First-principles data

crystal	symmetry	system	observed	method	result
Ru3Ir	Pm-3m, cubic	-	-	PET-OMat-S (machine-learned potential)	volume per atom 14 Å3/atom
W2VHf	F-43m, cubic	-	-	PET-OMAD-S (machine-learned potential)	B_0 198 GPa
wurtzite ZnS	P63mc	-	band gap = 3.91 eV (2H, 2 K, gap at Gamma)	DD-RSH-CAM	theoretical minimum vertical band gap 4.148 eV
TiSi3C4	R3m, rhombohedral	at 4 GPa	-	r2SCAN+rVV10	theoretical electronic band gap 1.3 eV